Calculated properties

Crystal & Space group & System & Theory & Result \\
\hline
beta-Ni$_2$ThP$_2$ & - & +2.25% biaxial (100) strain at constant perpendicular cell length & r2SCAN+rVV10 & calculated energy gap 0.00 eV \\
Pb$_2$KPCl$_2$ & P$\bar{6}$m2 & pressurized to 8 GPa & PBE & lowest Γ-point phonon frequency excluding acoustic modes (imaginary reported as negative) 55.45 1/cm \\
cubic NbN & - & pressurized to 1.5 GPa & PBE & electronic density of states near the Fermi level (within about 0.2 eV) 0.521 states/eV per atom \\
rhombohedral Sb2Se3 & R-3m & - & LDA & G$_{VRH}$ 29.86 GPa; Young's modulus (Voigt–Reuss–Hill average) 74.12 GPa; elastic stiffness constant C$_{11}$ 103.0 GPa; elastic stiffness constant C$_{12}$ 29.18 GPa; elastic stiffness constant C$_{13}$ 30.72 GPa; elastic stiffness constant C$_{33}$ 57.50 GPa \\